* trigonal Nb3TeBr3Cl4 (space group P3m1): r2SCAN+D4 shear modulus of elasticity 14 GPa, tensile modulus 35 GPa
* Sc3AsSeS (space group P3m1): r2SCAN+rVV10 red-green coordinate a* minus yellow-blue coordinate b* 3.0
* rhombohedral Li2Cu5S5 (lithium copper sulfide) (space group R-3m): r²SCAN volume 15.6 Å3/atom
* tetragonal Mg6GeSb (space group P4/nmm), spin-orbit: if heavy: the bands' velocities (r2SCAN, with PBEsol's spin-orbit correction) plasma frequency (r2SCAN, with any SOC correction) 3.69 eV
* cubic intermetallic VRe (space group Pm-3m), spin-orbit: if heavy: Eliashberg theory (on r2SCAN's linear response, with PBEsol's spin-orbit correction) Tc (isotropic Migdal–Eliashberg) 0.0 K, superconducting transition temperature from anisotropic Eliashberg theory in r2SCAN, including any correction for spin-orbit coupling 0.0 K, EPC constant λ 0.30, r2SCAN logarithmically averaged phonon energy ħω_log, with the spin-orbit coupling correction if any 25.2 meV, electronic heat capacity coefficient calculated with r2SCAN, after any correction for spin-orbit interaction 2.73 mJ/(mol K²), λep⟨(ħω)²⟩ in r²SCAN, including any correction for spin–orbit coupling 236 meV²
* trigonal BPH2 (01-13) (space group P3m1): r2SCAN+rVV10 (remark: may be polar) E_surf 0.96 J m-2
* 2H-LiNbS2: r2SCAN+rVV10 net magnetic moment μ 0.00 μ_B/atom
* monoclinic Sr3Ca2Ge2N6 (11-2) (space group C2/m): r²SCAN E_vac − E_VBM 2.79 eV
* Sr3Pt3P8 (space group I-43m): r²SCAN volume 20.9 Å3/atom
* SrPb2Zn3W2O12 (space group I41/acd): r2SCAN+U formation energy -2.08 eV/atom
* tetragonal AlC2P (space group I-42d): DD-r2SCANH bandgap difference (lowest direct − fundamental, DD-r2SCANH) 0.00 eV
* cubic Ru3Sn4Sb3 (ruthenium tin antimonide) (space group Im-3m): r2SCAN+rVV10 formation energy -0.23 eV/atom